First-principles data

crystal	symmetry	system	theory	remark	substitution energy [eV]
URuSb	P-62m, no. 189	platinum dopant on a ruthenium site (next to 3 Sb and 6 U), 1 in 9	LDA	doubtful: it includes the strain energy of another functional's geometry	-0.31
TiSi2C3	Cm, no. 8	aluminum dopant on a silicon site (site 1 of 4), 1 in 16	r²SCAN+D3(BJ)	doubtful: the cell isn't fully relaxed	1.45
HfZr2TiO8	C2/m, no. 12	hydrogen dopant on an oxygen site (next to 1 Hf and 2 Zr), 1 in 24	r²SCAN+D3(BJ)-ATM	doubtful: it includes the strain energy of another functional's geometry	5.56
Ca5Zn3	Fmmm, no. 69	silver dopant on a zinc site (site 2 of 3), 1 in 12	r2SCAN	-	-0.16
Mo2Ru3Co3	P-6m2, no. 187	chromium dopant on a molybdenum site (site 2 of 2), 1 in 6	PBEsol	-	0.45
Ni8AgCu4Sn3	Pmmm, no. 47	germanium dopant on a tin site (site 1 of 2), 1 in 6	PBEsol	-	-0.31
m-ZrO2	-	bismuth dopant on a zirconium site, 1 in 16	PBEsol	-	8.23
HfZr2SnSe8	P-3m1, no. 164	indium dopant on a hafnium site, 1 in 4	optB88-vdW	doubtful: it includes the strain energy of another functional's geometry	3.68
MgAl2O4	Cmcm	Sb substituting for Al, 1 in 12	PET-OMat-S (machine-learned potential)	-	7.24
gamma-TiAl	-	manganese dopant on an aluminum site, 1 in 16	r2SCAN	-	1.21
Ag2ZnI4	Pmn21, no. 31	mercury dopant on a zinc site, 1 in 4	LDA	doubtful: it includes the strain energy of another functional's geometry	0.87
Ca4MgGa3	P4/mmm	Ge substituting for Ga (site 1 of 3), 1 in 12	r2SCAN	-	-0.31
Zr3InN	Cmcm, no. 63	oxygen dopant on a nitrogen site, 1 in 6	PBEsol	-	-1.41
Ti5Ta	P-62m, no. 189	hafnium dopant on a tantalum site, 1 in 6	PBEsol	-	-0.16
Ge8S3Se5	Pm	As substituting for S (site 2 of 3), 1 in 6	PET-OMat-S (machine-learned potential)	doubtful: it includes the strain energy of another functional's geometry	1.19
2H-NbS2	-	iridium dopant on a niobium site, 1 in 8	r²SCAN+D3(BJ)	-	1.87